Calculations on TaW2Mo in C2/c with EAM (force field) yield a G_Hill of 122.7 GPa, a Young's modulus E in the Hill approximation of 319.1 GPa, a max. Γ phonon freq. (computed cell) of 254.0 cm^-1, a total energy with respect to the C2/m configuration with 44% unlike-atom pairs of 0.093 meV atom⁻¹, a Poisson's ratio (Voigt–Reuss–Hill average) of 0.300 and a longitudinal sound velocity v_l (polycrystalline) of 5.108 km s⁻¹.